Computed values

van der Waals heterostructure of monolayer GaS on polar monolayer Ga$_{2}$S$_{3}$ (α-In$_{2}$Se$_{3}$ structure), (1×1)/(1×1) cell, lattice mismatch taken up by the polar layer, its dipole and fourfold-coordinated side facing GaS by optB86b-vdW (remark: not checked against measurements; this method probably binds layers somewhat too strongly) => E$_{b}$ 19.37 meV/Å²
hydrogen interstitial defect in a-In-Zn-O, In/Zn = 2/1, 168-atom cell, configuration 8 by DD-PBE0 + transition-state theory with r2SCAN prefactors (remark: a learned potential made the glass; the activation energy is too high, to judge by measurements; corrected for the glass's own relaxation) => lg(D / cm² s⁻¹) at 100 °C for q = +1 -17.0, lg(D / cm² s⁻¹) at 200 °C for q = +1 -13.6, lg(D / cm² s⁻¹) at 300 °C for q = +1 -11.4, lg(D / cm² s⁻¹) at 400 °C for q = +1 -9.9
wurtzite AlN (P6$_{3}$mc, no. 186), Be–vacancy defect pair (Be$_\text{Al}$–V$_\text{N}$), charge +2, atom: Al with 4 N at 1.82 to 2.22 Å, 2.6 Å from the defect by HSE06 ΔSCF on r2SCAN geometries (remark: such values missed their lab check, which had only other elements) => binding-energy shift of the Al 2p photoemission peak from its position in the defect-free material 1.39 eV
Sb substituted at the W position in non-crystalline W$_{36}$Si$_{14}$N$_{50}$, average over sites by RPBE on r2SCAN geometries (remark: not checked against measurements; a learned potential made the glass; the glass settled further at some sites; other atoms move most in some hops; sites were chosen for an easy hop of the host's atom) => ΔE‡ for the hop into a neighboring W vacancy 1.14 eV
GaN (hexagonal, P63mc) with 6.25% In occupancy on the Ga site (2.7×10²¹ cm⁻³), periodic dopants in the neutral charge state, lattice vectors of the r2SCAN-relaxed undoped host, spin-orbit effects omitted by HSE06 on r2SCAN geometries (remark: not checked against measurements) => conduction-band velocity normalised to the undoped value, after correction for supercell folding, at the energy to which one electron per dopant would fill the band 0.98, spectral weight of the unfolded conduction band at the level corresponding to one electron per dopant 96 %, In-derived fraction of the conduction band (CB) at the nominal Fermi level for one electron per impurity 5.8 %, projected weight of the undoped conduction band on the atom to be replaced, at the level one electron per dopant would reach 2.1 %
elementary step SiH$_{2}$I$_{2}$* → SiHI$_{2}$* + H* on the Co/Si-terminated CoSi(100) surface precovered by 0.6 iPr-dad nm⁻², 1.56 nm² cell, iPr-dad: 1,4-diisopropyl-1,4-diazabutadiene by rev-vdW-DF2 (remark: this method missed its lab check on clean surfaces' barriers) => E$_{TS}$ − E(gas-phase reactant) -2.37 eV
[La(NH$_{2}$OH)(OH)(H$_{2}$O)$_{6}$]2+ in water, square antiprismatic, singlet, ligand bound by 1 amine N, protonated at O on N; ligand, in any protonation state: hydroxylamine by B3LYP-D4/C-PCM with no outer waters => maximum harmonic frequency ω$_{max}$ 3839 cm^-1
Ga$_{2}$O$_{3}$ with an amorphous structure, O atom (bonded to 3 Ga; 3.70 Å from the defect) at interstitial H (charge -1; as H on metal; nearest metals Ga at 1.6 Å, Ga at 1.8 Å, Ga at 2.8 Å, Ga at 2.8 Å and Ga at 3.0 Å) by HSE06 on r2SCAN geometries (remark: such values missed their lab check; a learned potential made the glass; usually not the lowest form at this charge; includes a lasting rearrangement of the glass) => oxygen-17 quadrupolar coupling C_Q 4.82 MHz
Al(111) (clean surface), ordered monolayer of the phosphonic acid C11H23O3P (R-PO(OH)2 → RPO3H* + ½ H2, R = undec-10-enyl) by rev-vdW-DF2 (remark: not checked against measurements; a thicker slab binds a little more weakly; a small difference, which magnifies errors) => differential reaction energy per molecule from 3.63 to 4.15 molecules/nm² (negative = favorable) -3.0 eV, differential reaction energy per molecule from 4.15 to 4.84 molecules/nm² (negative = favorable) -3.0 eV
hydroxylated wurtzite ZnO(0001) (5.6 bridging OH/nm²), In atom (in C2H6InO; bonded to O and C, and to 2 O of the surface) of the adsorbed product of the step O-InEt2* + H2O → O-InEt(OH)* + C2H6 (earlier: InEt3 binds at O-H and loses Et as C2H6), coverage 0.92 × 10¹⁴ cm⁻² by r2SCAN ΔSCF on r2SCAN+rVV10 geometries (remark: its lab check passed, but had no case like this; the slab has an unscreened polarization field; the slab's own field lowers the top's lines by roughly 0.2 eV against the substrate's; its calibration, in a metal, may not carry over; the product may have lower forms) => E$_{B}$(In 3d5/2) (adsorbate-free surface E$_{vac}$ = 0, calibrated to one experimental line) 447.75 eV
Si(100)-(2×1), with one Cl on each dimer atom, one impact of a neutral 25 eV He atom, incident along the normal, aimed at a point 0.1 Å from the highest Si atom, on a line that passes 0.75 Å from Cl 1.9 Å above the top and 0.10 Å from Si at the top, slab at 0 K, depths below the host's highest atom, negative above it by r2SCAN molecular dynamics (remark: one trajectory, not a mean) => ΔE$_{pot}$(t = 13.4 fs) 4.98 eV, ΔE$_{pot}$(t = 15.9 fs) 11.81 eV, ΔE$_{pot}$(t = 26.3 fs) 9.25 eV, ΔE$_{pot}$(t = 29.4 fs) 17.25 eV, ΔE$_{pot}$(t = 38.7 fs) 6.51 eV, ΔE$_{pot}$(t = 49.1 fs) 9.27 eV
MgO (Fm-3m), Ga on Mg's site next to a vacancy of Mg, in its lowest form at each charge by HSEsol (remark: not checked against measurements) => donor level (1+/0) above E$_{v}$ 0.35 eV, rate of change with pressure of E$_{T}$ − E$_{V}$ for the (+1/0) level -5 meV/GPa, pressure coefficient of the energy separation from the (+1/0) level up to the CBM 69 meV/GPa
nitrogen-vacancy–hydrogen complex near the interface of Al$_{2}$O$_{3}$-capped GaN(0001), 1.5 Å deep in GaN, interface 1, Ga-face (0001) GaN/Al$_{2}$O$_{3}$ by TASK (remark: one site in one model; a metastable level in HSE06; includes a wider rearrangement of the stack; its depth differs with its charge; the same calculation in HSE06 missed its lab check) => +1/0 CTL relative to the GaN VBM 1.18 eV, -1/-2 CTL relative to the GaN VBM 2.93 eV
amorphous Al2O3 with 7.2 F per nm², Al atom (bonded to O and 2 C, and to F of the surface) of intact adsorbed AlMe2(OiPr), coverage 0.90 per nm² by r2SCAN ΔSCF on r2SCAN+rVV10 geometries (remark: its lab check passed, but had no case like this; one small patch, and a learned potential made the glass; the surface is metastable, as it has a lower form; a bond of the surface opens) => Al 2p3/2 relative binding energy (substrate line set to zero) -1.32 eV, initial-state contribution to the substrate-referenced aluminum 2p3/2 binding-energy shift -1.57 eV, final-state component of the Al 2p3/2 CLS (referenced to the substrate line) 0.25 eV
free monolayer of h-BN, one impact of a neutral 50 eV Ar atom, incident at 75° from the normal, on a line that passes 1.75 Å from N at the top and 1.78 Å from B at the top, slab at 0 K, depths below the host's highest atom, negative above it by r2SCAN molecular dynamics (remark: one trajectory, not a mean) => kinetic energy carried by the projectile 108.9 fs into the trajectory 45.56 eV
ferroelectric orthorhombic HfO$_{2}$, Fe interstitial by r2SCAN with HSE06 band edges (remark: a lower state may be missing; less sure for a partly filled d or f shell; the host's gap may be too narrow) => double acceptor level (1-/2-) above E$_{v}$ 5.37 eV, double acceptor level (1-/2-) below E$_{c}$ 0.72 eV
CH$_{3}$CH(CH$_{3}$)OH* → CH$_{3}$C(CH$_{3}$)OH* + H* step on the (111) facet of Rh precovered with 1.3 hfac per nm², 1.57 nm² cell, hfac: hexafluoroacetylacetonate by harmonic transition-state theory on rev-vdW-DF2 (remark: this method missed its lab check on clean surfaces' barriers; any barrier to entering the layer is left out; may be too fast, as any rise to the separated fragments isn't counted) => log10 of the reactive sticking coefficient at 300 °C, neglecting site blocking by the layer -0.6
C_O-F complex near the a-Al$_{2}$O$_{3}$/a-InGaZnO$_{4}$ interface, within non-crystalline InGaZnO$_{4}$, 1.2 Å from interface no. 1 by DFT-r2SCAN (remark: one site in one model; includes a wider rearrangement of the stack; an unsure charge correction; its depth differs with its charge; not checked against measurements) => passivation reaction energy referenced to F$_{2}$ molecules, with the Fermi level at mid-gap of amorphous InGaZnO$_{4}$ (negative = exothermic) -3.21 eV, DFT reaction energy of HF passivation with 1/2 H$_{2}$ by-product, E$_{F}$ at mid-gap in amorphous InGaZnO$_{4}$ (negative values exothermic) -0.39 eV
Si$_{0.5}$Ge$_{0.5}$ (100) (2×1) dimer-reconstructed surface, one H per dimer atom, with 3.3 extra O/nm², recoil ejection of SiO2 from the surface, SiO$_{2}$ (bridging ligands included) given a 16.15 eV kick normal to and out of the surface, 1 Si-Ge, 1 Si-O and 2 O-Si bonds to the surface, Si lying 2.69 Å below the top atom, 1.22 nm² lateral cell, 0 K, one MD run, desorbing fragment = kicked atoms with retained ligands, minus any that broke loose by r2SCAN molecular dynamics => KE_⊥ of the departing fragment at 83.02 fs 2.37 eV, KE_⊥ of the departing fragment at 100.85 fs 2.18 eV, KE_⊥ of the departing fragment at 123.35 fs 1.15 eV, KE_⊥ of the departing fragment at 157.85 fs 0.40 eV
bare (110)-oriented Mo, gain peak (mostly the C-H stretch of CH3 bonded to N; the higher in wavenumber of 2 such) in the infrared difference spectrum (after less before, reacting groups only, field normal to the surface, 20 cm-1 line width) of the step SiMe3(NMe2) → SiMe3* + NMe2*, cell area 1.1 nm² by r2SCAN+rVV10 (remark: not checked against measurements; the product may have lower forms) => IR intensity gained per cell (single-line equivalent at equal height) 54 km/mol
interstitial H near the SiO$_{2}$/Ge(001) interface, on the a-SiO$_{2}$ side, 5.6 Å from interface 2, bonds: 1 O at charge +1, 1 Si at charge -1 by DFT-HSE06 (remark: one site in one model; its depth differs with its charge; this method missed its lab check) => U_eff = E(q+1) + E(q−1) − 2E(q) at q = 0 -2.10 eV
a single Sn adatom at an A step (with a square microfacet) of Pt(111) by r2SCAN+rVV10 (remark: this method missed its lab check on metal adatoms; the slab's magnetism may be an artefact) => adsorption energy at the step foot, relative to the free atom (negative = bound) -6.072 eV
amorphous InGaO_x (In/Ga = 2/1), In atom (bonded to 7 O at 2.07 to 2.47 Å), sample 8, generated by quenching, no defect introduced by HSE06 on r2SCAN geometries (remark: such values missed their lab check, which had only other elements; a learned potential made the glass; the sign means little, as η is near 1) => ¹¹⁵In NMR quadrupolar coupling parameter C_Q -261 MHz
bare Ru(0001), band of the up-and-down vibration of H bonded to three Ru (one mode per cell) at the reacting site before the step NMe2* + H* → HNMe2 (earlier: HNMe2 dissociates at a bond to H), 1.0 nm² cell by r2SCAN+rVV10 (remark: not checked against measurements) => infrared band strength per cell for out-of-plane polarisation 0.1 km/mol